First-principles data

Task: estimate the r2SCAN with HSE06 band edges result for Al on Sn's site in SnGeO4 [Cmmm] (remark: further charges may be stable).
Answer: number of unpaired electrons in the 0 charge state 1 and number of unpaired electrons in the -1 charge state 0.00

Task: estimate the r2SCAN meta-GGA result for the (110) Cu6MgO8 surface [Fm-3m] (a half-occupied layer of O termination above a half-occupied layer of Cu, a half-occupied layer of O and Cu2MgO4).
Answer: out-of-plane displacement of outer oxygen atoms (positive away from the slab centre) -0.19 angstrom

Task: estimate the r2SCAN meta-GGA result for the (010) O6PbTi2 surface [C2/m] (O6PbTi2 termination above O6PbTi2, from the bulk band edges).
Answer: ionization energy 7.28 eV

Q: What does r2SCAN+U give for the (31-1) Mn2O8Sn3 surface [C2/m] (O termination above SnO2)?
A: The directionally averaged tensile surface stress is 0.9 N/m.

Task: estimate the r2SCAN meta-GGA result for the (11-20) surface of ZnGaPS [R3m] (ending in ZnGaPS over ZnGaPS, from the bulk band edges).
Answer: ionization energy 5.76 eV

Task: estimate the r2SCAN+rVV10 result for the (100) surface of Pr2USe5 [Pnma] (ending in half a plane of Se over U, from the bulk band edges) (remark: 4f levels left out).
Answer: ionization energy 4.42 eV

Q: What does r2SCAN with HSE06 band edges give for Ge_La in CuGeLa3S7 [P63]?
A: The emission linewidth at room temperature for electron capture by the 0 charge state is 0.33 eV.

Task: estimate the r2SCAN+U result for a random alloy of (NixMg1−x)2V2O7 (x = 0.375) [P21/c].
Answer: average sphere-integrated spin moment magnitude per Ni atom 1.69 Bohr magnetons

Q: What does r2SCAN+rVV10 with HSE06 band edges give for Vac_Zr in OTeZr [P4/nmm] (in the growth that favours it most)?
A: The formation energy with the Fermi level at midgap is 2.51 eV.

Task: estimate the DD-RSH-CAM result for Mo on V's site in Ba3V2O8 [R-3m].
Answer: charge-state transition level (+/0) referenced to the VBM 5.20 eV and charge-state transition level (+/0) under the CBM 2.02 eV

Task: estimate the r2SCAN meta-GGA result for the (101) surface of SrCdGe [Pnma] (ending in SrGe over Sr).
Answer: surface formation energy 0.67 J/m^2

Q: What does HSE06 hybrid DFT give for the (W_Hf–Y_Zr) defect complex in ordered Hf0.5Zr0.5O2 [Pc] (an ordered alloy)?
A: The E_bind (energy cost of separating the pair) for Fermi level in the middle of the gap is 0.50 eV and the E_bind (energy cost of separating the pair) for neutral defects is 3.22 eV.

Task: estimate the r2SCAN with HSE06 band edges result for Yb on Mg's site in akimotoite (MgSiO3) [R-3].
Answer: photoluminescence linewidth at room temperature for recombination of a valence-band hole with the defect in charge state 0 0.73 eV

Q: What does HSE06 hybrid DFT give for F hopping between interstitial positions in bixbyite scandia (-1 charge state)?
A: The E_m (3D) is 2.12 eV.

Q: What does r2SCAN+rVV10 give for Mg(ClO3)2·2H2O [P21/c]?
A: The exfoliation energy is 26.8 meV/Å^2, the exfoliation energy per atom is 47 meV per atom, the interlayer binding energy without relaxation of the isolated layer is 33.7 meV/Å^2 and the single-layer ionisation potential is 7.25 eV.

Task: estimate the HSE06 hybrid DFT result for the (Ti_Hf–N_i) defect complex in baddeleyite-type hafnia (remark: Ti_Hf–N_i can rearrange into a lower defect).
Answer: metastable charge-state transition level (4+/3+) referenced to the VBM 0.24 eV, metastable charge-state transition level (4+/3+) under the CBM 5.45 eV, metastable charge-state transition level (+/0) referenced to the VBM 2.79 eV, metastable charge-state transition level (+/0) under the CBM 2.89 eV, metastable charge-state transition level (0/−) referenced to the VBM 2.53 eV and metastable charge-state transition level (0/−) under the CBM 3.15 eV